DFT results

Bi2S5 (space group C2) by r²SCAN → density 4.76 g/cm3, E_compound − E_competing phases 25 meV per atom, cohesive energy per atom 3.04 eV atom⁻¹
ZnNbF6 (space group P21) by r²SCAN → net magnetization 0.00 Bohr magnetons per atom
(110) Ti3P-type Ta3Si surface by r²SCAN → vacuum work function 3.75 eV
IrTe3 (space group P-31m) by r2SCAN+rVV10 → density 8.70 g/cm3, cohesive energy per atom 4.01 eV atom⁻¹, density of states at the Fermi energy 0.089 per eV per atom [lab value: IrTe3 (phase not stated): density 9.5 g/cm³ (298 K)]